{"compound": "La2Bi", "space_group": "I4/mmm", "method": "r²SCAN", "formation energy from the elements [eV atom⁻¹]": -0.91}
{"compound": "cubic AgLi₂Sn", "space_group": "F4̄3m, No. 216", "method": "PET-OMAD-S (machine-learned potential)", "remark": "without LO-TO splitting", "top zone-centre optical mode [cm^-1]": 337}
{"compound": "monoclinic Al₂GaMoSc₂", "space_group": "C2/m, No. 12", "system": "shear strain of +3.6% between the [010] and [100] directions", "method": "GGA-PBEsol", "lowest zone-center optical phonon frequency (negative if imaginary) [cm^-1]": 123.0}
{"compound": "orthorhombic BrCs₂H₃K₂", "space_group": "Pmmm, No. 47", "method": "r2SCAN+D4", "mean electronic dielectric constant ε∞": 2.624, "directionally averaged long-wavelength refractive index": 1.620}
{"compound": "tetragonal PtTa₄", "space_group": "I4/m, No. 87", "method": "HSE", "computed E_gap [eV]": 0.00}
{"compound": "YAlCO", "space_group": "P63mc", "method": "r²SCAN", "calculated density [g/cc]": 4.464, "avg. NN distance rNN [Å]": 1.998, "lattice parameter a [Å]": 3.439, "c-axis length [Å]": 10.45, "mean distance between the yttrium site and the 6 closest atoms [Å]": 2.405}
{"compound": "monoclinic GaIn₃P₂Sb₂", "space_group": "Cm, No. 8", "method": "B3PW91", "computed lowest direct bandgap [eV]": 0.637}
{"compound": "Sb3AsS2Se4", "space_group": "Cm", "method": "r2SCAN+D3(BJ)", "remark": "doubtful: the cell and its end members may not have kept one structure", "E_mix (ref. Sb₂SSe₂ and As₂SSe₂, both R3̄m) [meV per atom]": 8.505}
{"compound": "orthorhombic Cd₂In₂S₈Zn₃", "space_group": "F222, No. 22", "system": "-3.6% equibiaxial strain in (001)", "method": "GGA-PBEsol", "lowest zone-center optical phonon frequency (negative if imaginary) [cm^-1]": 35.54}
{"compound": "orthorhombic AsBiCaMgSr", "space_group": "Cmc2₁, No. 36", "method": "r²SCAN", "remark": "doubtful", "effective mass of electrons [mₑ]": 0.33}
{"compound": "orthorhombic B₂Mn₂Si", "space_group": "Cmmm, No. 65", "system": "-1.6% equibiaxial strain in (001)", "method": "GGA-PBEsol", "computed E_gap [eV]": 0.00}
{"compound": "tetragonal Li₄SSe", "space_group": "P4/mmm, No. 123", "method": "r²SCAN", "volume per atom [A^3/atom]": 16.5}
{"compound": "Au2GeSiS4", "space_group": "Fmm2", "method": "r²SCAN", "remark": "without LO-TO splitting", "top zone-centre optical mode [cm^-1]": 513}
{"compound": "tetragonal CdK₂O₄Si", "space_group": "I4̄, No. 82", "method": "MACE-MPA-0 (machine-learned potential)", "remark": "doubtful: it relaxed to a cell whose proportions differ from the given one's by over 8%", "incompressibility [GPa]": 54}
{"compound": "rhombohedral BrCsF₆", "space_group": "R3̄m, No. 166", "method": "HSE", "lattice parameter a [Å]": 5.899, "c-axis length [Å]": 16.12, "calculated density [g/cc]": 3.352, "avg. NN distance rNN [Å]": 2.049, "shortest bond length from Cs to its first coordination sphere [Å]": 3.364, "first-shell Cs bond distance (max.) [Å]": 3.364}
{"compound": "orthorhombic CaCdMg₂O₄", "space_group": "Cmmm, No. 65", "system": "+3% (001) biaxial strain, out-of-plane dimension fixed", "method": "r2SCAN+D3(BJ)-ATM", "computed E_gap [eV]": 2.65}